DFT-r2SCAN predicts that a sheet of ReMoS₄ has a DOS near E_F (about ±0.2 eV) of 0.595 states/eV per atom.
DFT-PBEsol gives orthorhombic PdNi₃B₂ in No. 42 (under uniaxial strain of +2% in the [100] direction, other dimensions fixed) a DOS near E_F (about ±0.2 eV) of 0.567 states/eV per atom, a strain-induced change in total energy of 3.911 meV per atom and a uniaxial stress (+ tensile, − compressive) of 6.815 GPa.
WC gives hexagonal ordered Cs₂.₅K₀.₅As in No. 187 a DOS near E_F (about ±0.2 eV) of 0.315 states/eV per atom.
r2SCAN-L gives HgAg5Zn2 in I4/mmm (remark: doubtful: the k-mesh, or the interpolation on it, may be too coarse) a DOS near E_F (about ±0.2 eV) of 0.287 states/eV per atom.
DFT-HSE06 gives orthorhombic ordered BiSe₀.₂S₀.₈ in No. 71 a DOS near E_F (about ±0.2 eV) of 0.485 states/eV per atom.
DFT-r2SCAN predicts that orthorhombic TaCo in No. 63 has a DOS near E_F (about ±0.2 eV) of 0.412 states/eV per atom, an average band velocity magnitude at E_F of 3.007 10⁵ m/s, a G_H of 99.83 GPa, a modulus of elasticity (Hill average) of 264.1 GPa, a Poisson's ratio (Voigt–Reuss–Hill average) of 0.323 and a speed of sound (longitudinal, polycrystalline) of 5.189 km s⁻¹.
DFT-r2SCAN predicts that cubic Cs₂RbRhO₆ in No. 225 (under biaxial strain of +1% in the (001) plane) (remark: doubtful: the average over energy may be far from the value at the Fermi level itself, and can even change the other way) has a DOS near E_F (about ±0.2 eV) of 1.289 states/eV per atom.
DFT-r2SCAN gives trigonal HfPd₂Te₃Se₃ in No. 156 a DOS near E_F (about ±0.2 eV) of 0.313 states/eV per atom.
r2SCAN+SOC predicts that orthorhombic Pt₆Ag₂Zn in No. 69 (under biaxial strain of +2.4% in the (001) plane) has a DOS near E_F (about ±0.2 eV) of 0.833 states/eV per atom.
HSEsol+SOC predicts that tetragonal Hf₂Mn in No. 139 has a DOS near E_F (about ±0.2 eV) of 0.875 states/eV per atom and an average band velocity magnitude at E_F of 3.216 10⁵ m/s.
DFT-HSE06 predicts that hexagonal Ni₃N ((10-10) biaxial strain, ε_∥ = +3%, ε_⊥ = 0) has a DOS near E_F (about ±0.2 eV) of 0.373 states/eV per atom, a strain-induced change in total energy of 22.61 meV per atom and an average of the two in-plane principal stresses (tension taken as positive) of 11.51 GPa.
DFT-r2SCAN predicts that tetragonal Ca₂MgZnN in No. 123 has a DOS near E_F (about ±0.2 eV) of 0.537 states/eV per atom, a G_H of 39.24 GPa, a modulus of elasticity (Hill average) of 95.83 GPa, a stiffness matrix element C11 of 104.5 GPa, a stiffness matrix element C12 of 25.47 GPa and a stiffness matrix element C13 of 35.03 GPa.